GGA-PBEsol predicts that the band of the rock of CH3 bonded to C (mixed with the wag of CH2 bonded to C and Mo; the lower in wavenumber of 2 such; one mode per cell) at the reacting site after the step O-MoCl4* + BEt3 → O-MoEtCl3* + BEt2Cl (earlier: MoCl5 binds at O-H and loses Cl as HCl) on α-cristobalite SiO2(101) with 4.9 single silanols per nm² (1.6 nm² cell) (remark: not checked against measurements; the product may have lower forms) has an infrared intensity (per cell, field normal to the surface) of 6.2 km/mol.
r2SCAN+rVV10 predicts that the band of the antisymmetric Hf-O stretch of O bonded to two Hf (mixed with the bend of OH bonded to two Hf; one mode per cell) at the reacting site after the step O-H* + HfCl4 → O-HfCl3* + HCl on a-HfO$_{2}$ surface at a coverage of 6.7 OH/nm² (1.2 nm² cell) (remark: not checked against measurements; one small patch, and a learned potential made the glass; the product may have lower forms) has an infrared intensity (per cell, field normal to the surface) of 47 km/mol.
GGA-PBEsol predicts that the band of the rock of AsH2 bonded to Si (one mode per cell) at the reacting site after the step AsH3(g) → AsH2* + H* (at the two atoms of one dimer (bare Si and bare Sn)) on clean Si(001)-2×1 (2.4 nm² cell) (remark: not checked against measurements; the product may have lower forms) has an infrared intensity (per cell, field normal to the surface) of 4.1 km/mol.
r2SCAN+rVV10 gives the band of the Si-O stretch of OH bonded to Si (2 modes per cell) at the reacting site before the step O-H* + SiMe3(NMe2) → O-SiMe3* + HNMe2 on β-Si3N4(0001) with 6.0 OH and 6.0 NH per nm² (1.5 nm² cell) (remark: not checked against measurements) an infrared intensity (per cell, field normal to the surface) of 97 km/mol.
rev-vdW-DF2 predicts that the band of the wag of H bonded to Ru and Si (the higher in wavenumber of 2 such; one mode per cell) at the reacting site before the step SiH3* → SiH2* + H* (earlier: SiH4 dissociates at its bond to H) on bare Ru(0001) surface (1.0 nm² cell) (remark: not checked against measurements; other bonds also changed, which the equation doesn't show) has an infrared intensity (per cell, field normal to the surface) of 0.0 km/mol.